Calculated properties

- melt-quenched amorphous InGaZnO4 (quench rate 270 K/ps), hydroxyl's O at interstitial H (charge -1; with two electrons trapped on metals): LAK ΔSCF on r2SCAN geometries (remark: a learned potential made the glass; without the cell's charged background, about 0.2 eV higher per unit of positive charge; some sites may ionize in a larger cell; some sites aren't minima in HSE06; most sites include a lasting rearrangement of the glass; most sites are probably less stable than at charge +1) core-level O 1s binding-energy shift (relative to its element's mean in the defect-free film, mean over 32 sites) 1.28 eV, core-level O 1s binding-energy shift (relative to its element's mean in the defect-free film, lowest of 32 sites) 0.09 eV, core-level O 1s binding-energy shift (relative to its element's mean in the defect-free film, highest of 32 sites) 2.25 eV, core-level O 1s binding-energy shift (relative to its element's mean in the defect-free film, mean over the 3 sites where it's bonded to 2 Ga and 1 Zn) 1.99 eV, core-level O 1s binding-energy shift (relative to its element's mean in the defect-free film, mean over the 4 sites where it's bonded to 2 In) 0.45 eV, core-level O 1s binding-energy shift (relative to its element's mean in the defect-free film, mean over the 5 sites where it's bonded to 2 In and 1 Zn) 1.07 eV